Simulation summary

formula	space group	functional	result
NbVIr2Ge2	Pm	DFT-r2SCAN	heat of formation -0.6 eV per atom
C₃₂H₂₈Cl₂CuN₄O₂	P-1	r²SCAN+rVV10	electron occupation of the 2p subshell per carbon atom 2.7; DOS-weighted average of E − E_VBM over occupied C 2p states -5.24 eV; electron occupation of the 2p subshell per oxygen atom 4.6; DOS-weighted average of E − E_VBM over occupied O 2p states -4.26 eV; electron occupation of the 3p subshell per chlorine atom 5.6; DOS-weighted average of E − E_VBM over occupied Cl 3p states -1.76 eV